DFT results

Task: estimate the ωB97M-V//ωB97X-D3(BJ) result for the gas-phase unimolecular decomposition of the TaOCl cation to TaO + Cl⁺ (remark: not checked against measurements).
Answer: dissociation energy at 0 K 9.32 eV

Q: What does r²SCAN+rVV10 give for a rearranged form of amorphous InGaZnO4 with OH, after replacing 5.2 OH per nm² by Cl (1.16 nm² cell) (remark: a rebuilt layer, which a real surface needn't reach; from a provisional projection; one patch of a glass that a learned potential made)?
A: The ⟨ICOHP⟩ of intact Ga–O back bonds, before modification, surface Ga sites taking up 1 added Cl is -6.02 eV and the mean ICOHP per intact Ga–O back bond in the modified surface, surface Ga carrying 1 added Cl is -5.93 eV.

Task: estimate the optB88-vdW//rev-vdW-DF2 result for HMe-amd adsorbed on Sc/Si-terminated ScSi(010) (axes c < a < b) (HMe-amd: N,N'-dimethylacetamidine) (remark: the same calculation in rev-vdW-DF2 missed its lab check on binding energies; the program warned about an electronic state).
Answer: Gibbs adsorption energy within the harmonic approximation at 200 °C and 10 Pa -0.42 eV, Gibbs adsorption energy within the harmonic approximation at 300 °C and 10 Pa -0.12 eV and Gibbs adsorption energy within the harmonic approximation at 400 °C and 10 Pa 0.17 eV

Task: estimate the PBE0-D3(BJ) result for the gas-phase reaction Si(NMe2)3(NiPr2) → Si(NHiPr)(NMe2)3 + propene (remark: not checked against measurements).
Answer: ΔH$_{rxn}$ at 298 K 55.8 kJ/mol and entropy of reaction, ΔS$_{rxn}$ (T = 298 K, P = 1 bar) 208 J/(mol K)

Task: estimate the r²SCAN+rVV10 result for the reaction Al-O + CH3OH → Al-OCH3 + H-O of one molecule with one Al-O bond in amorphous-phase Al$_2$O$_3$ (at one 1.73 Å bond picked for a low transition state, with the attacked Al bonded to 4 O, and the leaving O to 3 Al at angles of 127° and 134° to the bond, in the product) (remark: a learned potential made the glass; other bonds change too; the attacked bond doesn't fully break).
Answer: QTAIM charge of the attacked Al center 2.51 e, Bader charge of the leaving oxygen -1.48 e, QTAIM charge of the molecule's O atom -1.35 e and Bader charge of the transferred hydrogen 0.62 e

Q: What does LAK on r²SCAN geometries give for a Ga atom (bonded to 5 O; 3.30 Å from the defect) at an O vacancy holding two H (charge 0; as two H on metals; the missing O was bonded to 2 Ga and 2 Zn; nearest metals Zn at 1.8 Å, Ga at 2.0 Å, Ga at 2.1 Å, Zn at 2.3 Å and Ga at 3.3 Å) in amorphous ternary oxide containing gallium and zinc in a mole ratio of 5 to 1 (remark: such values missed their lab check; a learned potential made the glass)?
A: The C_Q(⁷¹Ga) is 14.1 MHz.

Q: What does r²SCAN+rVV10 give for a vacuum-separated ZrO$_2$ (011) slab containing 8 cation planes and constructed from the non-centrosymmetric orthorhombic structure (space group Pca2_1) (polar axis c, with 3 NH3 taken up on each face per 38 Å² cell) (remark: not checked against measurements; it may have no barrier to the lower form; only metastable)?
A: The mean metal–NH$_2$ distance for NH$_2$ bonded to 1 metal atom at the negative polar face is 2.20 Å, the average Bader charge of NH$_2$ coordinated to 1 cation on the negatively polarized surface is -0.64 e, the mean metal–NH$_3$ distance for NH$_3$ bonded to 1 metal atom at the negative polar face is 2.37 Å, the average Bader charge of NH$_3$ coordinated to 1 cation on the negatively polarized surface is 0.04 e, the average M–O_2c bond length on the negative polar face is 2.06 Å and the Bader charge averaged over O atoms bound to 2 cations on the face with negative polarization charge is -1.30 e.

Task: estimate the ωB97M-V//ωB97X-D3(BJ) result for HfCl$_2$⁻ formation by gas-phase elimination of atomic F from HfFCl$_2$⁻ (remark: not checked against measurements).
Answer: dissociation energy at 0 K 6.73 eV

Task: estimate the optB88-vdW//rev-vdW-DF2 result for cyclo[CCHCHCHCH] adsorbed on Rh(111) precovered with 4.0 CO per nm² (1.01 nm² cell) (remark: the same calculation in rev-vdW-DF2 missed its lab check on clean surfaces).
Answer: E$_f$ (vs. CH$_4$(g), H$_2$(g)) 4.70 eV and ΔE$_{ads}$ relative to the clean surface (positive = weaker adsorption) -0.19 eV

Task: estimate the r²SCAN+rVV10 result for SiH(NMe2)3 adsorbed on β-Si3N4(0001) with 6.0 OH and 6.0 NH per nm² (coverage 0.67 per nm², intact) (remark: the surface is metastable, as it has a lower form).
Answer: smallest H-acceptor separation among surface-donated O-H···N hydrogen bonds 1.55 Å, largest Si-N bond length change, adsorbed minus free molecule 0.062 Å, largest C-N bond length change, adsorbed minus free molecule 0.027 Å and largest C-H bond length change, adsorbed minus free molecule -0.011 Å

Q: What does r²SCAN+rVV10 give for one H2 molecule in porous OSG low-k dielectric (SiCOH) with Si:CH3 = 3:2 (represented by Si$_{27}$C$_{18}$O$_{45}$H$_{54}$) (at one cell's bottleneck, centred 2.77 Å from the nearest atom of the undisturbed glass, closest contact H to H 2.72 Å) (remark: not checked against measurements; the glass is a bond-switching model; the top is approximate, as no saddle converged)?
A: The E$_{TS}$ − E$_{gas}$ for permeation (TS: highest point of the easiest path through the glass, gas: free-gas reference state) is -0.04 eV, the diffusion barrier (highest point on the lowest-barrier path through the glass, relative to the lowest-energy site) is 0.04 eV and the permeation-barrier zero-point correction ΔE$_{ZPE}$ is 0.03 eV.

Q: What does ωB97M-V/C-PCM//B3LYP-D4 give for the aqueous cleavage of the Si-N bond of Si(NH2)3-N(CH3)SiH3 (a cluster model of SiCN) by H3PO4 (3 further explicit waters, etchant at 1 mol/L, associative path) (remark: this method missed its lab check; the change with temperature is unreliable; probably overstates the barrier, as another protonated group would leave first; ωB97M-V's Si-N barriers are far below those from measured etch rates)?
A: The log10 of the Eyring rate constant per bond (s⁻¹) at 80 °C and 1 M etchant is 3.6 and the log10 of the Eyring rate constant per bond (s⁻¹) at 160 °C and 1 M etchant is 5.2.

Q: What does GGA-PBEsol give for $\mathrm{V_{Ga}}$–$\mathrm{Zr_{Ga}}$ in monoclinic Ga$_2$O$_3$ (in the lowest form on its migration path) (remark: depends on the cell's size; a rival form or path lies close; not checked against measurements)?
A: The relaxation volume at charge -2, Fermi level at the top of the valence band is 9.3 Å³ and the relaxation volume at charge -2, Fermi level at the bottom of the conduction band is -5.3 Å³.

Q: What does LAK + Landauer transport give for Mg at the Σ17 (410)[001] symmetric tilt grain boundary in fcc Cu (substituting for Cu, 1.26 solute atoms per nm²) (remark: the same calculation in r2SCAN missed its lab check on pure metals' clean boundaries; may not be converged)?
A: The additional specific resistance due to the solute is 0.001 fΩ m², the specific resistance (resistance × area) is 0.134 fΩ m², the average electron reflection coefficient is 13.2 % and the Landauer conductance divided by cross-sectional area is 0.9829 ×10¹⁵ S/m².

Task: estimate the PBE0-D3(BJ)//ωB97X-D3(BJ) result for the gas-phase dissociative electron attachment e⁻ + GaH2(NHtBu) → GaH2 + NHtBu⁻ (remark: not checked against measurements).
Answer: thermochemical threshold at 0 K 2.98 eV

Task: estimate the HSE06 (partly with r²SCAN force constants) + T-matrix and Boltzmann transport result for interstitial Na in diamond cubic Si (Fd-3m) (charge +1, no free-carrier scattering, 1e20 defects/cm³) (remark: the same calculation in r2SCAN missed its lab check on dopants that give free carriers).
Answer: lattice thermal conductivity suppression (1 − κ$_L$/κ$_L$,0) at 300 K 31 % and increase in thermal resistivity at 300 K 2.6 m K/kW

Q: What does ωB97M-V//PBE0-D3(BJ) give for gaseous VPhCl3?
A: The spin multiplicity 2S+1 of the electronic ground state is 2.

Task: estimate the transition-state theory on optB88-vdW//r²SCAN+rVV10 result for the reaction O-H* + Hf(NEtMe)4 → O-Hf(NEtMe)3* + HNEtMe (Hf(NEtMe)4 = tetrakis(ethylmethylamido)hafnium) on model SiOCH: methylated a-SiO$_2$, 2.8 Si-CH$_3$ nm⁻², 1.4 OH nm⁻² (1.45 nm² cell, gas at 10 Pa) (remark: r2SCAN+rVV10 missed its lab check on sticking probabilities; an upper limit; no saddle was found; one patch of a glass that a learned potential made; the slab may have a lower form).
Answer: log10(r$_{net}$ / s⁻¹) per site at 150 °C, competing reactions neglected 4.1, log10(r$_{net}$ / s⁻¹) per site at 250 °C, competing reactions neglected 4.1, log10(r$_{net}$ / s⁻¹) per site at 350 °C, competing reactions neglected 4.0 and log10(r$_{net}$ / s⁻¹) per site at 450 °C, competing reactions neglected 4.0

Q: What does HISS give for a Si dangling bond bonded to two O atoms and one Si atom near the interface between SiO$_2$ and Si(111) (1.4 Å into the amorphous SiO2 from interface 1) (remark: one site in one model; shallow levels aren't counted)?
A: The thermodynamically stable charge state with the Fermi level at the Si valence band maximum is 1 e and the stable charge state at the Si CBM is 0.00 e.

Task: estimate the B2GP-PLYP-D3(BJ)//ωB97X-D3(BJ) result for gas-phase V(CF$_3$)Cl$_3$ fragmentation yielding VCl$_3$ and CF$_3$ (remark: not checked against measurements).
Answer: bond dissociation energy (BDE) at 0 K 1.75 eV

Task: estimate the HSE result for an O vacancy near the interface of HfO$_2$/SiO$_2$ on Si(001) (2.7 Å into the amorphous SiO2 from interface 2, the first interface of SiO2 with HfO2, at a site bonded to 2 Si) (remark: one site in one model; shallow levels aren't counted).
Answer: single stable charge state over the full range of E$_F$ in the Si gap 0.00 e

Task: estimate the RPBE//rev-vdW-DF2 result for the reaction Si2H6* + I* → SiH3SiH2* + HI* on Si-terminated NbSi2(10-12) (remark: only an estimate, as no saddle converged).
Answer: E$_a$ relative to separately adsorbed reactants 1.28 eV

Q: What does RPBE//rev-vdW-DF2 give for O3 adsorbed on Ir(111) precovered with 1.9 acac per nm² (1.61 nm² cell, acac: acetylacetonate) (remark: the same calculation in rev-vdW-DF2 missed its lab check on clean surfaces; an adsorbed state may be short-lived; it may split as it lands)?
A: The ΔE$_{ads}$ (negative for stable adsorption) is -1.89 eV.

Task: estimate the HISS + one-dimensional multiphonon theory with HSE06 coupling result for Cl on C's site next to a vacancy of C in 4H-SiC (P63mc) (on the hexagonal site of C and the hexagonal site of C, net spin 1 μB at charge +2 and 0 μB at charge +1, in a metastable form at charge +2) (remark: other routes probably dominate; such values missed their lab check badly, and real capture can be far faster).
Answer: direct multiphonon electron capture cross-section at 300 K, charge state +2 2.8e-21 cm²

Q: What does r²SCAN+rVV10 give for a 5-layer stack of MoS2 in AbA CaC AbA BaB AcA stacking (sites lettered from the bottom, anions in capitals) (remark: not checked against measurements)?
A: The E$_{VBM}$(Γ) − E$_{vac}$ (top side) is -5.585 eV, the fraction of the VBM probability density in layer 1 from the bottom is 4 %, the fraction of the VBM probability density in layer 2 from the bottom is 18 %, the fraction of the VBM probability density in layer 3 from the bottom is 36 %, the fraction of the VBM probability density in layer 4 from the bottom is 32 % and the fraction of the VBM probability density in layer 5 from the bottom is 10 %.

Task: estimate the r²SCAN result for a Si dangling bond (backed by three Si) near the interface of SiO2 on Si0.75Ge0.25(001) strained to Si (0.8 Å into the Si0.75Ge0.25 from interface 2, total charge +1, reaction: Si-H + H in a bond of the channel → bare Si + H2) (remark: one path at one site in one model; the reactants have a lower arrangement; the same calculation in HSE06 missed its lab check).
Answer: energy of the initial configuration referenced to the lone neutral dangling bond, a free H$_2$ molecule and a hole at the Si$_{0.75}$Ge$_{0.25}$ VBM 0.12 eV

Q: What does optB88-vdW//rev-vdW-DF2 give for cyclo[CH(SiCl$_2$)CHCHCHCH]* decomposition to adsorbed cyclopentadienyl and SiCl$_2$* over Ni-terminated δ-Ni$_2$Si(100) (indexed with b < a < c) (remark: not checked against measurements)?
A: The reaction energy at infinite separation of the adsorbed species is 0.37 eV.

Q: What does LDA on PBEsol geometries give for randomly distributed substitutional Si on W sites in W$_5$Si$_3$ (I4/mcm) (6.2 per 100 lattice sites, or 10% of the W sites)?
A: The electronic density of states at the Fermi energy, N(E$_F$) is 0.52 states/(eV atom).

Q: What does PW6B95-D3(BJ)//ωB97X-D3(BJ) give for the vapor-phase conversion of ScBr$_3$ and BH$_3$ into ScHBr$_2$ and BH$_2$Br by exchange of ligands (remark: not checked against measurements)?
A: The Δ$_r$H(298 K) is 132.7 kJ/mol.

Task: estimate the RPBE//rev-vdW-DF2 result for SiClF* -> SiCl* + F* on IrSi(011) with Si termination, in the b < a < c setting.
Answer: forward barrier E$_a$,fwd, referenced to the adsorbed reactant 0.40 eV

Q: What does HSE06 ΔSCF on r²SCAN+rVV10 geometries give for a surface Ti atom (bonded to 5 O, and to O of the adsorbate; 1.5 Å below the adsorbate-free surface's top heavy atom) beside the adsorbed product of the step O-TiCl3* + H2O → O-TiCl2(OH)* + HCl (earlier: TiCl4 binds at O-H and loses Cl as HCl) on hydroxylated (001) surface of anatase TiO$_2$ with 4.7 terminal OH groups per nm² (coverage 0.78 per nm²) (remark: its lab check passed, but had no case like this; the real surface's full reconstruction is left out; its calibration, in a metal, may not carry over; the product may have lower forms; less sure for a transition metal in a compound)?
A: The Ti 2p3/2 XPS binding energy referred to the vacuum level of the surface before adsorption and calibrated to a single measured peak is 463.89 eV.

Task: estimate the r²SCAN result for an O atom (neighbours In at 2.07 Å (which has 4 O), In at 2.11 Å (5 O), In at 2.16 Å (6 O); 2.58 Å from the defect) at an O vacancy (charge 0; the missing O was bonded to 3 In; nearest metals In at 1.7 Å, In at 2.1 Å, In at 2.3 Å, In at 3.3 Å and In at 4.0 Å) in In$_2$O$_3$ with an amorphous structure (remark: such values missed their lab check; a learned potential made the glass; the structure isn't a minimum in HSE06; it may ionize in a larger cell).
Answer: ¹⁷O NMR quadrupolar coupling parameter C_Q 5.85 MHz and quadrupolar asymmetry parameter η$_Q$ 0.58